Simulation summary

RhF3 [Pnma]
functional: r²SCAN
elastic constant (C44): 17.6 GPa
elastic constant (C55): 95.7 GPa
elastic constant (C66): 10.2 GPa

MgRh<sub>3</sub>Zn<sub>2</sub> [P4/mmm]
functional: r²SCAN
elastic constant (C11): 238 GPa
elastic constant (C12): 132 GPa
elastic constant (C13): 129 GPa
elastic constant (C33): 232 GPa
elastic constant (C44): 99.0 GPa
elastic constant (C66): 100 GPa